evGW0@r²SCAN run on NiAs-type BeSe, at 6 GPa finished: theoretical smallest direct gap = 3.611 eV; vs experimental value: BeSe (zincblende, F-43m) at ambient pressure: smallest direct gap 5.5 eV (direct gap at zone centre)
GGA-PBEsol run on CN₃TiW₃ (P3m1) finished: volume = 10.0 Å³/atom
optPBE-vdW run on Ag2SnSiTe4 (P1) (remark: doubtful: it includes the strain energy of another functional's geometry) finished: energy relative to the Fmm2 order = 39.75 meV/atom
GGA-PBEsol run on Rb2Li2ZrS4 (C222) finished: energy of formation = -1.41 eV/atom